Computed values

orthorhombic MnNi3N (space group Pmmm)
functional: r²SCAN+rVV10
density: 7.83 g/cm³
energy above competing phases: 190 meV/atom
cohesive energy: 4.67 eV/atom
states at Fermi level: 0.35 per eV per atom

tetragonal Rb5In4I9 (space group I4/mmm)
functional: r2SCAN meta-GGA
density: 3.97 g/cm³
energy above competing phases: 26 meV/atom
cohesive energy: 2.54 eV/atom

trigonal CrHf2CN2 (space group P-3m1)
functional: r2SCAN meta-GGA
formation energy: -1.3 eV/atom

cubic LiMnCo2 (space group Fm-3m)
functional: r²SCAN+rVV10
density: 6.78 g/cm³
cohesive energy: 3.48 eV/atom
states at Fermi level: 0.83 per eV per atom